First-principles data

| compound | symmetry | case | method | result |
|---|---|---|---|---|
| Mo2C | P-31m | Re substituting for Mo, 1 in 18 | r²SCAN | a 5.208 Å; c lattice constant 4.752 Å; mean dopant-site bond length (CN = 3) 2.079 Å; volume change per atom -0.287 % |
| MnCo2Sn | Fm-3m | substitutional Ta impurity at the Sn site (Ta_Sn), site fraction 1/8 | r²SCAN | a 5.950 Å; mean dopant-site bond length (CN = 8) 2.516 Å; volume change per atom -0.033 % |